G0W0@ωB97X-D3(BJ)//ωB97X-D3(BJ) gives gaseous ZnHF (name: fluorohydridozinc) a binding energy of occupied level 1 (counted from the highest, with levels of like energy grouped) of 12.6 eV. G0W0@ωB97X-D3(BJ)//ωB97X-D3(BJ) predicts that gaseous acac (name: the neutral radical of the acetylacetonato ligand) (remark: not checked against measurements) has a binding energy of occupied level 1 (counted from the highest, with levels of like energy grouped) of 10.0 eV, a binding energy of occupied level 2 (counted from the highest, with levels of like energy grouped) of 10.2 eV, a binding energy of occupied level 3 (counted from the highest, with levels of like energy grouped) of 10.2 eV, a binding energy of occupied level 4 (counted from the highest, with levels of like energy grouped) of 10.6 eV, a binding energy of occupied level 5 (counted from the highest, with levels of like energy grouped) of 10.8 eV and a binding energy of occupied level 6 (counted from the highest, with levels of like energy grouped) of 12.8 eV. G0W0@ωB97X-D3(BJ)//ωB97X-D3(BJ) gives gaseous BMe2(CH2tBu) (name: dimethyl(neopentyl)borane) a binding energy of occupied level 1 (counted from the highest, with levels of like energy grouped) of 10.4 eV, a binding energy of occupied level 2 (counted from the highest, with levels of like energy grouped) of 10.8 eV, a binding energy of occupied level 3 (counted from the highest, with levels of like energy grouped) of 11.6 eV, a binding energy of occupied level 4 (counted from the highest, with levels of like energy grouped) of 12.2 eV, a binding energy of occupied level 5 (counted from the highest, with levels of like energy grouped) of 12.9 eV and a binding energy of occupied level 6 (counted from the highest, with levels of like energy grouped) of 13.5 eV. G0W0@ωB97X-D3(BJ)//ωB97X-D3(BJ) predicts that gaseous AlBr (name: aluminium monobromide) has a binding energy of occupied level 1 (counted from the highest, with levels of like energy grouped) of 9.2 eV. G0W0@ωB97X-D3(BJ)//ωB97X-D3(BJ) predicts that gaseous TiCl3(hfac) (name: trichloro(hexafluoroacetylacetonato)titanium) (remark: not checked against measurements) has a binding energy of occupied level 1 (counted from the highest, with levels of like energy grouped) of 10.8 eV, a binding energy of occupied level 2 (counted from the highest, with levels of like energy grouped) of 11.4 eV, a binding energy of occupied level 3 (counted from the highest, with levels of like energy grouped) of 11.8 eV, a binding energy of occupied level 4 (counted from the highest, with levels of like energy grouped) of 12.1 eV, a binding energy of occupied level 5 (counted from the highest, with levels of like energy grouped) of 12.3 eV and a binding energy of occupied level 6 (counted from the highest, with levels of like energy grouped) of 12.8 eV. G0W0@ωB97X-D3(BJ)//ωB97X-D3(BJ) gives gaseous ZnEtBr (name: bromo(ethyl)zinc) a binding energy of occupied level 1 (counted from the highest, with levels of like energy grouped) of 10.1 eV. G0W0@ωB97X-D3(BJ)//ωB97X-D3(BJ) predicts that gaseous Zr(NH2)3(NMe2) (name: triamido(dimethylamido)zirconium) (remark: not checked against measurements) has a binding energy of occupied level 1 (counted from the highest, with levels of like energy grouped) of 8.3 eV, a binding energy of occupied level 2 (counted from the highest, with levels of like energy grouped) of 9.0 eV, a binding energy of occupied level 3 (counted from the highest, with levels of like energy grouped) of 9.6 eV, a binding energy of occupied level 4 (counted from the highest, with levels of like energy grouped) of 11.0 eV, a binding energy of occupied level 5 (counted from the highest, with levels of like energy grouped) of 12.2 eV and a binding energy of occupied level 6 (counted from the highest, with levels of like energy grouped) of 12.5 eV. G0W0@ωB97X-D3(BJ)//ωB97X-D3(BJ) predicts that gaseous PhCHO (name: benzaldehyde) has a binding energy of occupied level 1 (counted from the highest, with levels of like energy grouped) of 9.7 eV, a binding energy of occupied level 2 (counted from the highest, with levels of like energy grouped) of 10.2 eV, a binding energy of occupied level 3 (counted from the highest, with levels of like energy grouped) of 12.8 eV, a binding energy of occupied level 4 (counted from the highest, with levels of like energy grouped) of 13.1 eV, a binding energy of occupied level 5 (counted from the highest, with levels of like energy grouped) of 14.1 eV and a binding energy of occupied level 6 (counted from the highest, with levels of like energy grouped) of 15.0 eV. G0W0@ωB97X-D3(BJ)//ωB97X-D3(BJ) gives gaseous Ge(vinyl)3 (name: trivinylgermanium) (remark: not checked against measurements) a binding energy of occupied level 1 (counted from the highest, with levels of like energy grouped) of 7.1 eV, a binding energy of occupied level 2 (counted from the highest, with levels of like energy grouped) of 10.1 eV, a binding energy of occupied level 3 (counted from the highest, with levels of like energy grouped) of 10.7 eV, a binding energy of occupied level 4 (counted from the highest, with levels of like energy grouped) of 10.9 eV, a binding energy of occupied level 5 (counted from the highest, with levels of like energy grouped) of 11.0 eV and a binding energy of occupied level 6 (counted from the highest, with levels of like energy grouped) of 13.5 eV. G0W0@ωB97X-D3(BJ)//ωB97X-D3(BJ) predicts that gaseous BCl3(thf) (name: trichloro(tetrahydrofuran)boron) has a binding energy of occupied level 1 (counted from the highest, with levels of like energy grouped) of 10.4 eV, a binding energy of occupied level 2 (counted from the highest, with levels of like energy grouped) of 10.8 eV, a binding energy of occupied level 3 (counted from the highest, with levels of like energy grouped) of 11.4 eV, a binding energy of occupied level 4 (counted from the highest, with levels of like energy grouped) of 11.5 eV, a binding energy of occupied level 5 (counted from the highest, with levels of like energy grouped) of 11.7 eV and a binding energy of occupied level 6 (counted from the highest, with levels of like energy grouped) of 12.3 eV. G0W0@ωB97X-D3(BJ)//ωB97X-D3(BJ) predicts that gaseous InMe2Br (name: bromodimethylindium) has a binding energy of occupied level 1 (counted from the highest, with levels of like energy grouped) of 9.6 eV. G0W0@ωB97X-D3(BJ)//ωB97X-D3(BJ) gives gaseous Cu(hfac)(vtms) (name: (hexafluoroacetylacetonato)(vinyltrimethylsilane)copper) (remark: not checked against measurements) a binding energy of occupied level 1 (counted from the highest, with levels of like energy grouped) of 9.1 eV, a binding energy of occupied level 2 (counted from the highest, with levels of like energy grouped) of 9.3 eV, a binding energy of occupied level 3 (counted from the highest, with levels of like energy grouped) of 9.7 eV, a binding energy of occupied level 4 (counted from the highest, with levels of like energy grouped) of 10.3 eV, a binding energy of occupied level 5 (counted from the highest, with levels of like energy grouped) of 10.4 eV and a binding energy of occupied level 6 (counted from the highest, with levels of like energy grouped) of 10.8 eV. G0W0@ωB97X-D3(BJ)//ωB97X-D3(BJ) predicts that gaseous YH2 (name: yttrium dihydride) (remark: not checked against measurements) has a binding energy of occupied level 1 (counted from the highest, with levels of like energy grouped) of 6.3 eV, a binding energy of occupied level 2 (counted from the highest, with levels of like energy grouped) of 9.4 eV, a binding energy of occupied level 3 (counted from the highest, with levels of like energy grouped) of 10.1 eV, a binding energy of occupied level 4 (counted from the highest, with levels of like energy grouped) of 32.9 eV and a binding energy of occupied level 5 (counted from the highest, with levels of like energy grouped) of 33.4 eV. G0W0@ωB97X-D3(BJ)//ωB97X-D3(BJ) predicts that gaseous GeH3(NHMe) (name: (methylamino)germane) has a binding energy of occupied level 1 (counted from the highest, with levels of like energy grouped) of 9.2 eV, a binding energy of occupied level 2 (counted from the highest, with levels of like energy grouped) of 12.1 eV, a binding energy of occupied level 3 (counted from the highest, with levels of like energy grouped) of 12.4 eV, a binding energy of occupied level 4 (counted from the highest, with levels of like energy grouped) of 12.6 eV, a binding energy of occupied level 5 (counted from the highest, with levels of like energy grouped) of 14.3 eV and a binding energy of occupied level 6 (counted from the highest, with levels of like energy grouped) of 15.0 eV. G0W0@ωB97X-D3(BJ)//ωB97X-D3(BJ) gives gaseous Htriaz (name: 1,3-diisopropyltriazene) a binding energy of occupied level 1 (counted from the highest, with levels of like energy grouped) of 8.9 eV, a binding energy of occupied level 2 (counted from the highest, with levels of like energy grouped) of 11.7 eV, a binding energy of occupied level 3 (counted from the highest, with levels of like energy grouped) of 12.0 eV, a binding energy of occupied level 4 (counted from the highest, with levels of like energy grouped) of 12.5 eV, a binding energy of occupied level 5 (counted from the highest, with levels of like energy grouped) of 12.9 eV and a binding energy of occupied level 6 (counted from the highest, with levels of like energy grouped) of 13.5 eV. G0W0@ωB97X-D3(BJ)//ωB97X-D3(BJ) gives gaseous Mo(CO)5(py) (name: pentacarbonyl(pyridine)molybdenum) (remark: not checked against measurements) a binding energy of occupied level 1 (counted from the highest, with levels of like energy grouped) of 7.3 eV, a binding energy of occupied level 2 (counted from the highest, with levels of like energy grouped) of 7.7 eV, a binding energy of occupied level 3 (counted from the highest, with levels of like energy grouped) of 10.5 eV, a binding energy of occupied level 4 (counted from the highest, with levels of like energy grouped) of 11.4 eV, a binding energy of occupied level 5 (counted from the highest, with levels of like energy grouped) of 11.7 eV and a binding energy of occupied level 6 (counted from the highest, with levels of like energy grouped) of 13.2 eV. G0W0@ωB97X-D3(BJ)//ωB97X-D3(BJ) predicts that gaseous AcOEt (name: ethyl acetate) has a binding energy of occupied level 1 (counted from the highest, with levels of like energy grouped) of 10.6 eV, a binding energy of occupied level 2 (counted from the highest, with levels of like energy grouped) of 11.3 eV, a binding energy of occupied level 3 (counted from the highest, with levels of like energy grouped) of 12.8 eV, a binding energy of occupied level 4 (counted from the highest, with levels of like energy grouped) of 13.0 eV, a binding energy of occupied level 5 (counted from the highest, with levels of like energy grouped) of 13.8 eV and a binding energy of occupied level 6 (counted from the highest, with levels of like energy grouped) of 14.0 eV. G0W0@ωB97X-D3(BJ)//ωB97X-D3(BJ) predicts that gaseous MoOI2 (name: diiodooxomolybdenum) (remark: not checked against measurements) has a binding energy of occupied level 1 (counted from the highest, with levels of like energy grouped) of 8.8 eV, a binding energy of occupied level 2 (counted from the highest, with levels of like energy grouped) of 9.7 eV, a binding energy of occupied level 3 (counted from the highest, with levels of like energy grouped) of 10.0 eV, a binding energy of occupied level 4 (counted from the highest, with levels of like energy grouped) of 10.3 eV, a binding energy of occupied level 5 (counted from the highest, with levels of like energy grouped) of 10.5 eV and a binding energy of occupied level 6 (counted from the highest, with levels of like energy grouped) of 10.6 eV.